At the r2SCAN ΔSCF on r2SCAN+rVV10 geometries level, a Cl atom (bonded to Zr, and to Al of the surface) of intact adsorbed ZrCl4 on amorphous Al2O3 with a surface fluorine density of 7.2 nm⁻² (adsorbed at a surface density of 0.90 × 10¹⁴ per cm²) (remark: not checked against measurements; one small patch, and a learned potential made the glass; the surface is metastable, as it has a lower form; a bond of the surface opens) shows a Cl 2p3/2 BE shift (reference: Cl attached to Zr in ZrCl4 vapor) of -0.43 eV, a Cl 2p3/2 CLS in the initial-state approximation, relative to Cl bonded to Zr in isolated ZrCl4 molecules of 0.21 eV and a final-state effect on the Cl 2p3/2 core-electron binding energy shift from Cl bonded to Zr in gaseous ZrCl4 of -0.64 eV. According to PBEsol ΔSCF on r2SCAN+rVV10 geometries, a Cl atom (in Cl3Si; bonded to Si) of the adsorbed product of the step SiCl4 → SiCl3* + Cl* on pristine Mo(110) (adsorbed at a surface density of 0.89 × 10¹⁴ per cm²) (remark: not checked against measurements; the product may have lower forms; a charge-transfer final state, so the main line may lie higher) has a Cl 2p3/2 BE shift (after adding the work function of the surface without adsorbates, reference: Cl attached to Si in SiCl4 vapor) of -2.72 eV. According to PBEsol ΔSCF on r2SCAN+rVV10 geometries, a Cl atom (bonded to Si, and to Rh of the surface) of intact adsorbed SiMe3Cl on pristine Rh(111) (adsorbed at a surface density of 1.01 × 10¹⁴ per cm²) (remark: not checked against measurements; at best metastable, as a reacted form is lower) has a core-level Cl 2p3/2 binding-energy shift (relative to Cl bonded to Si in gaseous SiMe3Cl, after adding the adsorbate-free surface's work function) of -0.55 eV. According to r2SCAN ΔSCF on r2SCAN+rVV10 geometries, a Cl atom (bonded to Zr; one of 2 alike) of intact adsorbed ZrCl4 on Ir(111)-(2×2) with 0.25 ML of O in fcc sites (adsorbed at a surface density of 0.98 × 10¹⁴ per cm²) (remark: not checked against measurements) has a Cl 2p3/2 BE shift (after adding the work function of the surface without adsorbates, reference: Cl attached to Zr in ZrCl4 vapor) of -2.42 eV, an initial-state term of ΔEB(Cl 2p3/2) relative to Cl attached to Zr in ZrCl4 gas, after adding the work function Φ of the adsorbate-free surface of -0.43 eV and a final-state component ΔE_final of the Cl 2p3/2 shift from Cl bonded to Zr in ZrCl4 gas, after addition of the work function of the surface without adsorbate of -1.99 eV. At the RPBE ΔSCF on r2SCAN+rVV10 geometries level, a Cl atom (bonded to 3 Co of the surface; one of 2 alike) of the adsorbed product of the step MoCl4* → MoCl3* + Cl* (earlier: MoCl5 dissociates at its bond to Cl) on pristine Co(0001) (adsorbed at a surface density of 1.19 × 10¹⁴ per cm²) (remark: not checked against measurements; the product may have lower forms) shows a Cl 2p3/2 BE shift (after adding the work function of the surface without adsorbates, reference: Cl attached to H in HCl vapor) of -4.01 eV. At the RPBE ΔSCF on r2SCAN+rVV10 geometries level, a Cl atom (bonded to Al and 2 Ru of the surface) of reacted SiH2Cl2 (split into ClSi (on Ru), 2 × H (on Ru) and Cl (on Al and Ru)) on bare RuAl (110) substrate (adsorbed at a surface density of 1.00 × 10¹⁴ per cm²) (remark: not checked against measurements; other products may be lower) shows a Cl 2p3/2 BE shift (after adding the work function of the surface without adsorbates, reference: Cl attached to Si in SiH2Cl2 vapor) of -2.90 eV. At the r2SCAN ΔSCF on r2SCAN+rVV10 geometries level, a Cl atom (bonded to Zr, and to 2 Hf of the surface) of intact adsorbed ZrCl4 on monoclinic HfO2(-111) hydroxylated to 2.3 bridged and 2.3 terminal OH groups/nm² (adsorbed at a surface density of 0.76 × 10¹⁴ per cm²) (remark: not checked against measurements; at best metastable, as a reacted form is lower; a bond of the surface opens) shows a Cl 2p3/2 BE shift (reference: Cl attached to Zr in ZrCl4 vapor) of -2.46 eV, a Cl 2p3/2 CLS in the initial-state approximation, relative to Cl bonded to Zr in isolated ZrCl4 molecules of -1.11 eV and a final-state effect on the Cl 2p3/2 core-electron binding energy shift from Cl bonded to Zr in gaseous ZrCl4 of -1.35 eV. At the r2SCAN ΔSCF on r2SCAN+rVV10 geometries level, a Cl atom (bonded to Si; one of 3 alike) of intact adsorbed SiCl4 on 0.25 ML O(hcp)/Ru(0001)-(2×2) (adsorbed at a surface density of 0.99 × 10¹⁴ per cm²) (remark: not checked against measurements; at best metastable, as a reacted form is lower) shows a Cl 2p3/2 BE shift (after adding the work function of the surface without adsorbates, reference: Cl attached to Si in SiCl4 vapor) of -1.05 eV, an initial-state term of ΔEB(Cl 2p3/2) relative to Cl attached to Si in SiCl4 gas, after adding the work function Φ of the adsorbate-free surface of 0.69 eV and a final-state component ΔE_final of the Cl 2p3/2 shift from Cl bonded to Si in SiCl4 gas, after addition of the work function of the surface without adsorbate of -1.74 eV. According to PBEsol ΔSCF on r2SCAN+rVV10 geometries, a Cl atom (bonded to B) of intact adsorbed BCl3 on clean surface of InGaZnO4 in the amorphous phase (adsorbed at a surface density of 0.86 × 10¹⁴ per cm²) (remark: not checked against measurements; one small patch, and a learned potential made the glass; partly dissociated, with a bond stretched by over 18%; at best metastable, as a reacted form is lower) has a Cl 2p3/2 BE shift (reference: Cl attached to B in BCl3 vapor) of -1.69 eV. According to r2SCAN ΔSCF on r2SCAN+rVV10 geometries, a Cl atom (in Cl3Hf; bonded to Hf; one of 3 alike) of the adsorbed product of the step Si-H* + HfCl4 → Si-HfCl3* + HCl on Si(100)-(2×1), with one H on each dimer atom (coverage 0.85 per nm²) (remark: not checked against measurements; the product may have lower forms; less sure, as electrons probably drifted into a level that the hole pulls down) has a Cl 2p3/2 BE shift (reference: Cl attached to Hf in HfCl4 vapor) of -1.71 eV and a final-state effect on the Cl 2p3/2 core-electron binding energy shift from Cl bonded to Hf in gaseous HfCl4 of -1.56 eV. At the PBEsol ΔSCF on r2SCAN+rVV10 geometries level, a Cl atom (in Cl3Hf; bonded to Hf; Cl-Hf 2.35 Å; one of 2 alike) of the adsorbed product of the step O-H* + HfCl4 → O-HfCl3* + HCl on hydroxyl-covered anatase TiO2(001) with a terminal OH density of 4.7 × 10¹⁴ cm⁻² (adsorbed at a surface density of 0.78 × 10¹⁴ per cm²) (remark: not checked against measurements; the real surface's full reconstruction is left out; the product may have lower forms) shows a Cl 2p3/2 BE shift (reference: Cl attached to Hf in HfCl4 vapor) of -2.33 eV. At the HSE06 ΔSCF on r2SCAN+rVV10 geometries level, a Cl atom (bonded to Al; one of 3 alike) of intact adsorbed AlCl3 on NH2- and NH-covered beta-phase Si3N4(0001) (6.0 and 6.0 per nm², respectively) (adsorbed at a surface density of 0.67 × 10¹⁴ per cm²) (remark: not checked against measurements) shows a Cl 2p3/2 BE shift (reference: Cl attached to Al in AlCl3 vapor) of -3.27 eV. According to PBEsol ΔSCF on r2SCAN+rVV10 geometries, a Cl atom (in Cl4Mo; bonded to Mo, and to Ti of the surface; one of 4 alike) of the adsorbed product of the step MoCl5 → MoCl4* + Cl* on bare TiN (100) substrate (adsorbed at a surface density of 0.86 × 10¹⁴ per cm²) (remark: not checked against measurements; the product may have lower forms) has a Cl 2p3/2 BE shift (after adding the work function of the surface without adsorbates, reference: Cl attached to H in HCl vapor) of -5.58 eV. At the r2SCAN ΔSCF on r2SCAN+rVV10 geometries level, a Cl atom (in ClMoO2; bonded to Mo) of the adsorbed product of the step O-H* + MoO2Cl2 → O-MoO2Cl* + HCl on hydroxylated rutile SnO2(110), with 4.7 terminal OH and 4.7 bridging OH per nm² (adsorbed at a surface density of 0.78 × 10¹⁴ per cm²) (remark: not checked against measurements; the product may have lower forms) shows a Cl 2p3/2 BE shift (reference: Cl attached to Mo in MoO2Cl2 vapor) of -2.27 eV, a Cl 2p3/2 CLS in the initial-state approximation, relative to Cl bonded to Mo in isolated MoO2Cl2 molecules of -1.28 eV and a final-state effect on the Cl 2p3/2 core-electron binding energy shift from Cl bonded to Mo in gaseous MoO2Cl2 of -0.99 eV. According to PBEsol ΔSCF on r2SCAN+rVV10 geometries, a Cl atom (in Cl2HOSi; bonded to Si; one of 2 alike) of the adsorbed product of the step O-SiCl3* + H2O → O-SiCl2(OH)* + HCl (earlier: SiCl4 binds at O-H and loses Cl as HCl) on am-SiO2 with a surface OH concentration of 4.1 per nm² (adsorbed at a surface density of 0.69 × 10¹⁴ per cm²) (remark: not checked against measurements; one small patch, and a learned potential made the glass; the surface is metastable, as it has a lower form; the product may have lower forms) has a Cl 2p3/2 BE shift (reference: Cl attached to Si in SiCl4 vapor) of -0.82 eV. According to RPBE ΔSCF on r2SCAN+rVV10 geometries, a Cl atom (bonded to Zr, and to Ti of the surface; Cl-Zr 2.51 Å, Cl-surface Ti 2.45 Å; one of 2 alike) of intact adsorbed ZrCl4 on TiSi2(001) (Strukturbericht C54, clean surface) (adsorbed at a surface density of 0.64 × 10¹⁴ per cm²) (remark: not checked against measurements; the thin slab distorts; the surface is metastable, as it has a lower form; partly dissociated, with a bond stretched by over 18%) has a Cl 2p3/2 BE shift (after adding the work function of the surface without adsorbates, reference: Cl attached to Zr in ZrCl4 vapor) of -3.06 eV. According to PBEsol ΔSCF on r2SCAN+rVV10 geometries, a Cl atom (bonded to Al of the surface; one of 2 alike) of reacted SnCl4 (split into Cl3Sn (on Al and Ni) and Cl (on Al and Ni)) on bare NiAl (110) substrate (adsorbed at a surface density of 1.08 × 10¹⁴ per cm²) (remark: not checked against measurements; other products may be lower) has a Cl 2p3/2 BE shift (after adding the work function of the surface without adsorbates, reference: Cl attached to Sn in SnCl4 vapor) of -3.26 eV. According to PBEsol ΔSCF on r2SCAN+rVV10 geometries, a Cl atom (in ClMoO2; bonded to Mo) of reacted MoO2Cl2 (split into ClMoO2 (on Cu) and Cl (on Cu)) on pristine Cu(100) (adsorbed at a surface density of 0.99 × 10¹⁴ per cm²) (remark: not checked against measurements; other products may be lower) has a Cl 2p3/2 BE shift (after adding the work function of the surface without adsorbates, reference: Cl attached to Mo in MoO2Cl2 vapor) of -3.24 eV.